First-principles data

Compound  Symmetry  System  Method  Work function [eV]
trigonal PtAgBi2  P-3m1  (10-10) surface plane  r2SCAN  4.19
Na3Li  Immm  (011) surface  r2SCAN  2.63
LiTi3Rh4  R-3m  (01-18) surface  r2SCAN  4.37
Mg2PdCu3  R-3m  (10-17) surface  r2SCAN  3.75
CeRu3B2  P6/mmm  (30-31) surface  r2SCAN  3.82
Ca3Au3In  Pnma  (102) surface  PBEsol  3.34
tetragonal CaCu2Sn2  P4/nmm  (112) surface plane  r2SCAN  4.09
orthorhombic CaMgPd  Pnma  (101) surface plane  r2SCAN  2.91
tetragonal Co2ZnSi  P4/mmm  (103) surface plane, no spin  PBEsol  4.73
tetragonal In2AsSe  P4/mmm  (110) surface plane  r2SCAN+rVV10  4.25
tetragonal TaAl2  I4_1/amd  (116) surface plane  r2SCAN  4.58
orthorhombic Gd2Al3  Fdd2  (010) surface plane  r2SCAN  3.36
tetragonal Ti6C2N  P4_2/mnm  (211) surface plane  r2SCAN  3.35
tetragonal SrIr2Ge2  I4/mmm  (105) surface plane  LDA  3.64
Au12ZnIn3  Pmm2  (010) surface  r2SCAN  4.67
tetragonal Sc2MgGe2  P4/mbm  (100) surface plane  r2SCAN  4.04
RbPd4S2  P42/mnm  (100) surface  r2SCAN  3.20
orthorhombic Fe2Co5Ga  Pbam  (201) surface plane  r2SCAN  4.74
tetragonal V2FeGe  P4_2/mmc  (211) surface plane  r2SCAN  4.07
tetragonal GdCuSb2  P4/nmm  (101) surface plane  r2SCAN  4.51
orthorhombic BaPt2Al5  Immm  (100) surface plane  r2SCAN  3.81
Hf2GaSi  P21/m  (111) surface  r2SCAN  4.40
MnCoAl2  I4/mmm  (112) surface  r2SCAN  4.62
BaPd2As2  I4/mmm  (112) surface  r2SCAN  3.55